When the band of the rock of NH2 bonded to Si (the higher in wavenumber of 2 such; one mode per cell) at the reacting site after the step N-H* + MoO2Cl2 → N-MoO2Cl* + HCl on Si(100)-(2×1):H,NH2 (one of each per dimer, NH2 at the same end of every dimer in a row) (1.2 nm² cell) is calculated with rev-vdW-DF2 (remark: the product may have lower forms), the harmonic vibrational wavenumber ν̃ is 856 cm-1. We ran rev-vdW-DF2 on the band of the bend of OH bonded to Hf and Si (mixed with the Si-O stretch of O bonded to Hf and Si; the higher in wavenumber of 2 such; one mode per cell) at the reacting site before the step O-H* + (O)2HfCl2* → (O)3HfCl* + HCl (earlier: HfCl4 binds at O-H and loses Cl as HCl, then the grafted group loses Cl as HCl to another O-H) on amorphous SiO2 with 4.1 OH per nm² (1.5 nm² cell) (remark: such values missed their lab check in r2SCAN+rVV10; one small patch, and a learned potential made the glass) and found that its harmonic vibrational wavenumber ν̃ is 1000 cm-1.